{"formula": "Hg2STe", "sg": "R3m", "xc": "r2SCAN+D3(BJ)", "density of states within about 0.2 eV of the Fermi energy [states/eV per atom]": 0.064}
{"formula": "Ir2ZnGa", "sg": "Fm-3m", "xc": "HSEsol", "density of states within about 0.2 eV of the Fermi energy [states/eV per atom]": 0.177, "⟨v_F⟩ [10⁵ m/s]": 12.87}
{"formula": "L12 CrNi3", "case": "+2% uniaxial deformation along [001], cell otherwise fixed", "xc": "PBEsol", "density of states within about 0.2 eV of the Fermi energy [states/eV per atom]": 1.153, "⟨v_F⟩ [10⁵ m/s]": 2.044, "spin polarization near E_F [%]": 78.81, "largest atomic spin magnetic moment [μ_B]": 2.063, "total energy per atom referenced to zero strain [meV/atom]": 4.368, "axial stress under uniaxial loading (tensile positive) [GPa]": 6.244}
{"formula": "Pt4Ag", "sg": "R-3m", "xc": "HISS", "density of states within about 0.2 eV of the Fermi energy [states/eV per atom]": 0.711}
{"formula": "La2Au3Sb", "sg": "Pmm2", "xc": "r2SCAN", "density of states within about 0.2 eV of the Fermi energy [states/eV per atom]": 0.456, "polarization-averaged intraband plasma energy [eV]": 3.014, "ρ_0λ averaged over transport directions [10⁻¹⁶ Ω m²]": 26.38}
{"formula": "BaIr2Co", "sg": "R3m", "xc": "HSE06", "density of states within about 0.2 eV of the Fermi energy [states/eV per atom]": 0.351, "spin polarization near E_F [%]": -10.37, "largest atomic spin magnetic moment [μ_B]": 2.022}
{"formula": "Pt5Pd", "sg": "Cmmm", "xc": "PBEsol", "density of states within about 0.2 eV of the Fermi energy [states/eV per atom]": 1.775}
{"formula": "ScPSe", "sg": "I4/mmm", "xc": "SOGGA11", "remark": "doubtful: the k-mesh, or the interpolation on it, may be too coarse", "density of states within about 0.2 eV of the Fermi energy [states/eV per atom]": 0.142}